According to r²SCAN+U shifted to the HSE06 gap, ZnCoO3 (P-1) has a long-wavelength refractive index of 2.76, a high-frequency dielectric constant ε∞ of 7.64, a real refractive index (589 nm) of 3.14, a double refraction at long wavelengths of 0.307, a birefringence value (Δn) at λ = 589 nm of 0.403 and an absorption threshold for vertical transitions at α = 1 μm⁻¹ of 2.45 eV.
According to r²SCAN shifted to the HSE06 gap, shirokshinite (K₀.₅Na₀.₅MgSi₂O₅F) has a long-wavelength refractive index of 1.53, a high-frequency dielectric constant ε∞ of 2.33, a real refractive index (589 nm) of 1.53, a double refraction at long wavelengths of 0.011, a birefringence value (Δn) at λ = 589 nm of 0.011 and an Abbe number of 89.